## bare (100)-oriented germanium surface with asymmetric dimers in a primitive (2×2) pattern, surface Ge atom (bonded to 3 Ge, and to Cl of the adsorbate; 0.5 Å below the adsorbate-free surface's top heavy atom) beside reacted SiH3Cl (split into SiH3 (on Ge) and Cl (on Ge)), coverage 0.78 per nm²
r2SCAN on r2SCAN+rVV10 geometries results
remark: other products may be lower
Bader charge on Ge in the ground state: 0.43 e
final-state partial charge on Ge from Bader analysis, including the charge of the core hole: 0.18 e